Simulation summary

We ran r²SCAN with HSE06 band edges on perovskite cesium calcium fluoride (remark: only lower bounds) and found that its p-type pinning energy E_pin(p) − E_VBM is 0.10 eV and its n-type Fermi-level limit below the conduction band edge is 0.81 eV.

We ran r2SCAN on silicon dissolved at low concentration in tetragonal ZnRh5Sc2B2 (P4/mbm) (remark: it replaces Zn) and found that its dissolution energy at saturation is -0.47 eV and its volume change ΔV is -2.3 Å³ per solute atom.

We ran r²SCAN with HSE06 band edges on a native oxygen interstitial in monoclinic V3LaO9 (P21/m) (remark: further charges may be stable) and found that its zero-phonon line for hole capture in charge state -2 is 2.92 eV, its reorganization energy for hole capture by the q = -2 defect is 1.48 eV, its average phonon energy ⟨ħω⟩ for hole trapping at a defect of charge -2 is 44 meV, its lower-bound Huang-Rhys factor for capture of a hole by the defect with charge -2 is 33.7, its classical activation energy for non-radiative capture of a hole by the defect with charge -2 is 0.34 eV and its vertical emission energy for radiative hole capture by the -2 state is 1.43 eV.

When a dilute Pd solute in Cu3SbSe4 (I-42m) is calculated with r2SCAN (remark: it replaces Sb), the dissolution energy at saturation is 0.65 eV and the volume change ΔV is -17.0 Å³ per solute atom.

We ran HSE06 on a native silicon interstitial in tetragonal silver orthosilicate (P42/n) and found that its charge-state transition level (4+/3+) referenced to the VBM is 0.40 eV, its charge-state transition level (4+/3+) under the CBM is 1.45 eV, its charge-state transition level (3+/2+) referenced to the VBM is 0.43 eV and its charge-state transition level (3+/2+) under the CBM is 1.42 eV.

We ran r²SCAN+U on the (010) face of nickelpicromerite (K2Ni(SO4)2·6H2O) (O termination above H) and found that its calculated surface band gap is 4.50 eV.

When the hydrogen interstitial adjacent to a silicon vacancy in sinoite (disilicon dinitride oxide) is calculated with PBE0 (remark: the host may rearrange around v_Si–H_i(0); the host may rearrange around v_Si–H_i(-1); v_Si–H_i(0) may not be converged), the metastable charge-state transition level (0/−) referenced to the VBM is 2.38 eV.

When dolomite-type MgSnB2O6 (0001) (a half layer of Mg termination above BO3, from the bulk band edges) is calculated with r2SCAN, the electron affinity is 1.34 eV.